Simulation summary

- hydroxylated α-cristobalite SiO$_2$(101) (single silanols, 4.9 OH/nm²), band of the Hf-O stretch of OH bonded to Hf (mixed with the bend of OH bonded to Hf; the 2nd highest in wavenumber of 3 such; one mode per cell) at the reacting site before the step Hf-O-H* + HfCl4 → Hf-O-HfCl3* + HCl (earlier: HfCl4 binds at O-H and loses Cl as HCl, then H2O replaces the grafted group's Cl with OH, releasing HCl (three times)), cell covering 1.6 square nanometres: DFT (PBEsol) (remark: not checked against measurements; less sure, as it couples to atoms that were held) IR intensity per cell with the field normal to the surface 1.4 km/mol